## NpH2Br8 in C2/m
r2SCAN+rVV10 results
net magnetic moment: 0.00 μB per atom

## monoclinic LaBi<sub>3</sub>Fe<sub>4</sub>O<sub>12</sub> in Pm, no. 6
r2SCAN+U shifted to the HSE06 gap results
refractive index at long wavelengths: 2.50
electronic permittivity: 6.24
refractive index at 589 nm: 2.64
birefringence at long wavelengths: 0.034
birefringence at 589 nm: 0.039
Abbe number: 13